At the rev-vdW-DF2 level, subsurface interstitial O under the Cu(111) surface (the most weakly bound atom of an adsorbed layer of 9.9 O atoms/nm² (5 per cell), with the others left on the surface, most stable site 2.15 to 4.3 Å deep) (remark: the layer reconstructs the surface, and other reconstructions may be lower; a whole plane shifted sideways, so it may depend on the slab's size; metastable, as a structure with a displaced host atom lies lower) shows a frozen-host frequency of the lowest-lying of the three vibrational modes of the oxygen atom of 236 1/cm, a ν_mid(O) (middle of 3 modes, fixed host) of 313 1/cm and a highest of the three vibrational frequencies of O (host atoms fixed) of 355 1/cm.
According to r²SCAN+rVV10, a surface Hf atom (bonded to 4 O, and to O of the adsorbate; 0.8 Å below the adsorbate-free surface's top heavy atom) beside intact adsorbed HCOOH on clean (001)-oriented monoclinic HfO2 surface (coverage 0.95 × 10¹⁴ cm⁻²) (remark: the surface is metastable, as it has a lower form; at best metastable, as a reacted form is lower; a bond of the surface opens) has a shortest Hf-O bond distance of 1.92 Å, a largest bond length d(Hf–O) of 2.22 Å and a length of the Hf-O bond to the adsorbed species of 1.99 Å.
At the HSE06-D3(BJ)//r²SCAN+rVV10 level, the etch step (*Si)2SiCl2 + Cl2(g) → (*Si)SiCl3 + *SiCl (Cl2 breaking the Si-Si back bond; once the site has reacted with 1 HCl) on Si(100) 2×1 with both atoms of every dimer bearing one H (1.18 nm² surface cell) (remark: not checked against measurements) shows a pre-reaction adsorption energy, negative for a bound state of -0.31 eV.
According to r2SCAN, interstitial Ag in amorphous Si4O5N2 (q = +2, average of the lowest-energy sites of the cells) (remark: this method missed its lab check; a learned potential made the glass; charge or spin leaves the guest in some cells) has a separation of the silver atom from its closest neighbor of 2.21 Å.
At the optB88-vdW//rev-vdW-DF2 level, transfer of H from adsorbed Ir(Me-amd)(CO)2 to the surface, giving Ir(CH3NC(CH3)NCH2)(CO)2* and H*, on Ir(111) carrying 6.2 CN per nm² (1.61 nm² cell, Me-amd: N,N'-dimethylacetamidinate) (remark: this method puts whole depositions too far uphill; the layer rearranges into a higher form than its reference, and a lower one may exist; the search may have missed a lower arrangement of the layer) shows a reaction energy with each species adsorbed separately of 1.03 eV.
At the r2SCAN level, an In atom (bonded to 4 O at 2.03 to 2.09 Å) in amorphous In-Ga-O with In:Ga = 3:1 (pristine structure from quench run 8) (remark: such values missed their lab check, which had only other elements; a learned potential made the glass) shows a ¹¹⁵In NMR quadrupolar coupling parameter C_Q of 222 MHz and a η (EFG) of 0.60.
According to r2SCAN, an O atom (bonded to 1 In and 3 Zn; 2.93 Å from the defect) at an O vacancy (charge +2; the missing O was bonded to 1 In and 3 Zn; nearest metals Zn at 2.1 Å, Zn at 2.1 Å, In at 2.5 Å, Zn at 2.8 Å and In at 3.3 Å) in amorphous In-Zn-O with In:Zn = 1:3 (remark: such values missed their lab check; a learned potential made the glass) has an electric quadrupole coupling constant C_Q of the O-17 nucleus of -2.77 MHz and a η (EFG) of 0.55.
According to r²SCAN+rVV10//rev-vdW-DF2, HCHO adsorbed on Ru(0001) precovered with 0.6 cymene per nm² (1.59 nm² cell, cymene: p-cymene) (remark: the same calculation in rev-vdW-DF2 missed its lab check on clean surfaces) has an adsorption energy E_ads (negative = bound) of -1.67 eV.
At the r2SCAN level, a pair made of Ge on a lattice site and a C self-interstitial in diamond (C) (charge -1, Cs symmetry, local vibrational mode: the 4th highest of 5 found about its light atoms, mostly of atoms other than the defect's C) (remark: the defect has a further local mode, which wasn't calculated) shows a harmonic isotope shift ν(¹³C) − ν(¹²C) for one C neighbor 1.32 Å from the defect's C of -24.2 1/cm.
At the LAK on r²SCAN geometries level, a Zn atom (bonded to 4 O; to 3 O without the defect; 2.44 Å from the defect) at an O vacancy holding two H (charge +2; as one H on metal and a hydroxyl; the missing O was bonded to 3 Ga; nearest metals Ga at 1.8 Å, Ga at 1.8 Å, Ga at 2.5 Å, Ga at 3.3 Å and Ga at 3.4 Å) in amorphous Ga-Zn-O with Ga:Zn = 5:1 (remark: such values missed their lab check; a learned potential made the glass) shows a ⁶⁷Zn quadrupolar coupling constant C_Q of 31.0 MHz.
At the ωB97M-V/SMD//B3LYP-D4 level, the first intermediate in the aqueous cleavage of the B-O bond of B(OH)2-OPO(OH)2 (a cluster model of borophosphosilicate glass) by H3PO4 (3 further explicit waters, etchant at 1 mol/L, associative path; at this point: adduct) shows a B-O Wiberg bond order (bond to the leaving group) of 0.74, a partial charge on the central B from IAO population analysis of 0.91 e and an IAO charge q(O) of the leaving atom of -0.85 e.
At the r²SCAN-D4//ωB97X-D3(BJ) level, BBr3 + GeH4 → BHBr2 + GeH3Br (gas-phase ligand exchange) (remark: not checked against measurements) shows a Δ‡H at 298 K (singlet PES, referenced to separated reactants) of 86.9 kJ/mol.